Computed values

Q: What does HSE06@PBE give for the neutral point defect $\mathrm{v_{H}}$ in a sheet of Si$_3$H (32-atom simulation cell)?
A: The calculated largest E$_g$ near the Fermi energy is 0.995 eV, the calculated highest occupied to lowest unoccupied eigenvalue gap is 0.995 eV, the net spin magnetic moment per cell is 1 μ_B and the maximum site-projected spin moment is 0.221 μ_B.

Task: estimate the DFT (PBEsol) result for the neutral point defect $\mathrm{Li_{i}}$ in wurtzite MgO (48-atom simulation cell).
Answer: calculated largest E$_g$ near the Fermi energy 3.299 eV and calculated highest occupied to lowest unoccupied eigenvalue gap 0.000 eV
Measurements on undoped MgO (Fm-3m) find a band gap of 7.7 eV (direct, optical).

Q: What does DFT (PBEsol) give for Si substituting for As in Mg3AsSb (space group Pm) (1 in 6)?
A: The calculated largest E$_g$ near the Fermi energy is 0.263 eV and the calculated highest occupied to lowest unoccupied eigenvalue gap is 0.000 eV.

Task: estimate the PBE0@PBE result for the point defect $\mathrm{N_{O}}$ (next to 2 Ga) in InGaO$_3$ (space group R32) (1 of 24 replaced) (remark: doubtful).
Answer: calculated largest E$_g$ near the Fermi energy 2.875 eV
When undoped InGaO3 (β-Ga2O3 type, C2/m) is measured, the band gap is 3.3 eV (approximate).

Task: estimate the HSE06 hybrid DFT result for the neutral point defect $\mathrm{v_{Hf}}$ in a sheet of HfSSe (36-atom simulation cell).
Answer: calculated largest E$_g$ near the Fermi energy 1.258 eV and calculated highest occupied to lowest unoccupied eigenvalue gap 0.191 eV

Task: estimate the PBEsol+D3 result for the neutral point defect $\mathrm{Li_{i}}$ in In$_6$Se$_5$S (space group P1) (36-atom simulation cell).
Answer: calculated largest E$_g$ near the Fermi energy 0.403 eV and calculated highest occupied to lowest unoccupied eigenvalue gap 0.000 eV

Q: What does DFT (PBE) give for the point defect $\mathrm{N_{O}}$ (site 1 of 4) in Ca$_2$WMoO$_8$ (space group C2) (12.5% N-doped)?
A: The calculated largest E$_g$ near the Fermi energy is 2.121 eV and the calculated highest occupied to lowest unoccupied eigenvalue gap is 0.655 eV.

Q: What does DFT (PBE) give for the point defect $\mathrm{B_{Si}}$ (site 4 of 4) in SiO$_2$ (space group P1) (1 of 8 replaced)?
A: The calculated largest E$_g$ near the Fermi energy is 5.073 eV and the calculated highest occupied to lowest unoccupied eigenvalue gap is 0.400 eV.
Measurements on undoped SiO2 (α-quartz, P3121) find a band gap of 8.9 eV.